DFT results

Q: What does r2SCAN + transition-state theory with r2SCAN vibrations give for orthorhombic zirconium silicide (ZrSi) [Cmcm] (off-stoichiometric, +0.2 at.% Zr) (remark: this method missed its lab check on diffusion in compounds; a lower path may exist)?
A: The local Arrhenius slope at 300 °C, as an activation energy, of the net-transport (not tracer) diffusivity of Zr in the a direction is 4.03 eV, the base-10 logarithm of the net-transport diffusion coefficient of zirconium along [100], as distinct from its tracer value, in cm²/s at 100 °C is -57.1, the base-10 logarithm of the net-transport diffusion coefficient of zirconium along [100], as distinct from its tracer value, in cm²/s at 300 °C is -38.1, the base-10 logarithm of the net-transport diffusion coefficient of zirconium along [100], as distinct from its tracer value, in cm²/s at 400 °C is -32.8, the a-axis diffusion prefactor D0 for net transport of zirconium, not tracer is 0.002 cm²/s and the activation volume ΔV* of the net-transport diffusion coefficient of Zr along a (not the tracer coefficient) is 0.77 atomic volumes.

Q: What does PBEsol + transition-state theory with r2SCAN vibrations give for tetragonal intermetallic Al3Zr [I4/mmm] (Zr-rich by 0.2 at.%, D0_23 phase) (remark: the same calculation in r2SCAN missed its lab check on diffusion in compounds; may not be converged with the cell's size; a lower path may exist)?
A: The local Arrhenius slope −kB ∂ln D/∂(1/T) at 300 °C for net-transport, non-tracer D of Zr along c is 3.36 eV, the lg D of Zr parallel to c at 100 °C, mass-transport diffusivity rather than tracer diffusivity, D in cm² s⁻¹ is -48.5, the lg D of Zr parallel to c at 300 °C, mass-transport diffusivity rather than tracer diffusivity, D in cm² s⁻¹ is -32.7 and the lg D of Zr parallel to c at 400 °C, mass-transport diffusivity rather than tracer diffusivity, D in cm² s⁻¹ is -28.3.

Q: What does RPBE + transition-state theory with r2SCAN vibrations give for hexagonal intermetallic Zr4Al3 [P6/mmm] (off-stoichiometric, +0.2 at.% Al) (remark: the same calculation in r2SCAN missed its lab check on diffusion in compounds; leaves out a mechanism that could be faster; a lower path may exist)?
A: The local Arrhenius slope −kB ∂ln D/∂(1/T) at 300 °C for net-transport, non-tracer D of Zr along c is 1.68 eV, the lg D of Zr parallel to c at 100 °C, mass-transport diffusivity rather than tracer diffusivity, D in cm² s⁻¹ is -26.0, the lg D of Zr parallel to c at 300 °C, mass-transport diffusivity rather than tracer diffusivity, D in cm² s⁻¹ is -18.1 and the lg D of Zr parallel to c at 400 °C, mass-transport diffusivity rather than tracer diffusivity, D in cm² s⁻¹ is -15.9.